Computed values

r2SCAN + SOC predicts that Al2TeO6 (P321) has a valence spin splitting of 0.00 meV and a conduction spin splitting of 0.00 meV. r2SCAN + SOC gives orthorhombic CuSbS2 (Pnma) a valence spin splitting of 0.00 meV, a valence spin splitting coefficient α of 0.00 eV Å, a conduction spin splitting of 0.00 meV and a conduction spin splitting coefficient α of 0.00 eV Å. r2SCAN + SOC gives monoclinic Cs2CdZn2S4 (C2/m) a valence spin splitting of 0.00 meV, a valence spin splitting coefficient α of 0.00 eV Å, a conduction spin splitting of 0.00 meV and a conduction spin splitting coefficient α of 0.00 eV Å. r2SCAN + SOC gives monoclinic C10H6O4 (P2_1/c) a valence spin splitting of 0.00 meV, a valence spin splitting coefficient α of 0.00 eV Å, a conduction spin splitting of 0.00 meV and a conduction spin splitting coefficient α of 0.00 eV Å. r2SCAN + SOC predicts that YOF (Pnma) has a valence spin splitting of 0.00 meV, a valence spin splitting coefficient α of 0.00 eV Å, a conduction spin splitting of 0.00 meV and a conduction spin splitting coefficient α of 0.00 eV Å. r2SCAN + SOC predicts that monoclinic BaSeO3 (P2_1/c) has a valence spin splitting of 0.00 meV, a valence spin splitting coefficient α of 0.00 eV Å, a conduction spin splitting of 0.00 meV and a conduction spin splitting coefficient α of 0.00 eV Å. r2SCAN + SOC predicts that C10H15NO2S (P21) has a valence spin splitting of 0.00 meV and a conduction spin splitting of 0.00 meV. r2SCAN + SOC predicts that orthorhombic Ca2(CO3)F2 (Pbcn) has a valence spin splitting of 0.00 meV, a valence spin splitting coefficient α of 0.00 eV Å, a conduction spin splitting of 0.00 meV and a conduction spin splitting coefficient α of 0.00 eV Å. r2SCAN + SOC predicts that Cs2Tl3AgF12 (R-3m) has a valence spin splitting of 0.00 meV, a valence spin splitting coefficient α of 0.00 eV Å, a conduction spin splitting of 0.00 meV and a conduction spin splitting coefficient α of 0.00 eV Å. r2SCAN + SOC predicts that C14H12Cl6Si2 (P-1) has a valence spin splitting of 0.00 meV, a valence spin splitting coefficient α of 0.00 eV Å, a conduction spin splitting of 0.00 meV and a conduction spin splitting coefficient α of 0.00 eV Å. r2SCAN + SOC gives rhombohedral HfTa(PO4)3 (R3c) a valence spin splitting of 0.00 meV and a conduction spin splitting of 0.00 meV. r2SCAN + SOC predicts that trigonal NaSrLaH6 (P3) has a valence spin splitting of 0.00 meV and a conduction spin splitting of 16 meV. r2SCAN + SOC predicts that AlPoCl (Pnnm) has a valence spin splitting of 0.00 meV, a valence spin splitting coefficient α of 0.00 eV Å, a conduction spin splitting of 0.00 meV and a conduction spin splitting coefficient α of 0.00 eV Å. r2SCAN + SOC predicts that rhombohedral InGaI2 (R-3m) has a valence spin splitting of 0.00 meV, a valence spin splitting coefficient α of 0.00 eV Å, a conduction spin splitting of 0.00 meV and a conduction spin splitting coefficient α of 0.00 eV Å. r2SCAN + SOC gives Au7P10I (P-31m) a valence spin splitting of 0.00 meV, a valence spin splitting coefficient α of 0.00 eV Å, a conduction spin splitting of 0.00 meV and a conduction spin splitting coefficient α of 0.00 eV Å. r2SCAN + SOC predicts that orthorhombic Ca2HfO4 (Pbam) has a valence spin splitting of 0.00 meV, a valence spin splitting coefficient α of 0.00 eV Å, a conduction spin splitting of 0.00 meV and a conduction spin splitting coefficient α of 0.00 eV Å.